DFT results

diffusion of the interstitial O along the Σ3 (112)[1-10] symmetric tilt grain boundary in CsCl-type IrAl by GGA-PBEsol (remark: not checked against measurements) -> defect segregation energy with respect to bulk IrAl (negative = bound) -1.83 eV